Crystal	Symmetry	System	lab value	Functional	Remark	Result
rhombohedral HgBaF₄	No. 166	P = 8 GPa	-	GW (G0W0@PBE)	-	calculated band gap 4.75 eV
SnGe3	P-3m1	+4.5% biaxial strain in the (0001) plane, other dimensions held	-	DFT-PBEsol	without LO-TO splitting	top optical phonon 248 cm-1
monoclinic CaCdMg₂Se₄	No. 8	at the lattice parameters of Mg₂CdCaS₄	-	DFT-r2SCAN	-	mean distance to the nearest neighbour 2.581 Å; mean distance from the Se site to its 4 nearest neighbours 2.690 Å
SrO	P4/nmm	-	-	DFT (LDA)	-	lowest optical phonon at the zone centre (negative if imaginary) 134.6 cm⁻¹
rhombohedral copper gallium telluride (CuGaTe₂)	No. 166	-	CuGaTe2 (I-42d): formation enthalpy -168.2 kJ/mol	optB88-vdW	doubtful: it includes the strain energy of another functional's geometry	energy of formation -0.10 eV/atom
orthorhombic Al₄CoTh	No. 63	-	-	PET-OMat-S (machine-learned potential)	-	energy of formation -0.49 eV/atom
hexagonal PbSrP	No. 187	P = 4 GPa	-	DFT (LDA)	-	density of states within about 0.2 eV of the Fermi level 0.375 states/eV per atom; mean Fermi velocity 6.279 10⁵ m/s
CaF2-type nickel disilicide	-	-	-	DFT-PBE	-	density of states within about 0.2 eV of the Fermi level 0.304 states/eV per atom; mean Fermi velocity 6.856 10⁵ m/s
monoclinic PdCo₃	No. 12	ε_biax = +1.5% in the (001) plane	-	optB88-vdW	-	net moment 1.35 μB/atom
trigonal Cu₆Cs₄Te₅	No. 157	+2.4% biaxial strain in (112̄0), no Poisson relaxation	-	DFT-PBE	-	mean electron mass 0.49 m_e
spinel iron chromium sulfide	-	-	saturation moment per atom 0.227 μB (spinel)	rev-vdW-DF2	-	net moment 0.29 μB/atom
tetragonal HfZrSr₂O₆	No. 127	-	-	mBJ	-	calculated band gap 5.03 eV
germanium diselenide (GeSe₂)	-	two-dimensional (2D) nanosheet	-	DFT-PBEsol	doubtful: the smearing may have much effect on the result	mean in-plane Young's modulus of the sheet 28.50 N/m
monoclinic ordered Sn₀.₄Ge₀.₆Te	No. 8	-	-	DFT-PBE	-	shortest distance from Ge to its first shell of neighbours 2.860 Å; longest distance from Ge to its first shell of neighbours 3.410 Å
Al2NP	R3m	-	-	PET-OMat-S (machine-learned potential)	-	elastic constant C44 55.06 GPa
BiInSb2Te6	Cm	+2% uniaxial strain along [010], other dimensions held	-	PBE+D3(BJ)	-	energy relative to the unstrained cell 2.732 meV/atom; uniaxial stress, positive in tension 1.372 GPa
MgZn2O3	Cm	+1.6% biaxial strain in the (001) plane, other dimensions held	-	rigid-ion Morse (force field)	-	energy relative to the unstrained cell 5.912 meV/atom; mean in-plane stress, positive in tension 4.831 GPa
Cd6S3SeTe2	P3m1	-	-	Stillinger-Weber (force field)	-	lowest optical phonon at the zone centre (negative if imaginary) 33.29 cm⁻¹
ZrTeO4F2	Pmmm	-	-	PET-OMAD-S (machine-learned potential)	-	volume 16.7 Å³/atom
monoclinic Y₂GeSiO₇	No. 8	ε_biax = +0.75% in the (010) plane	-	DFT-PBE	-	longest distance from Ge to its first shell of neighbours 1.772 Å; strain normal to the (010) plane -0.808 %
triclinic Fe₄TiLi₃O₈	No. 2	-	-	PBE+U	-	volume 9.7 Å³/atom
nevskite (BiSe)	P-3m1	-	a = 5.99 Å (298 K), density 8.4 g/cm³ (hexagonal)	PBE+D3(BJ)	-	lattice constant a 4.221 Å; lattice constant c 22.64 Å; density 8.212 g/cm³; mean distance to the nearest neighbour 2.935 Å; shortest distance from Se to its first shell of neighbours 2.871 Å; longest distance from Se to its first shell of neighbours 3.090 Å
monoclinic Al₄N₃F₃	No. 5	ε_biax = +1% in the (001) plane	-	DFT-PBEsol	-	calculated band gap 2.72 eV
hexagonal barium carbide (BaC₂)	No. 191	-	-	DFT-PBEsol	-	volume 12.2 Å³/atom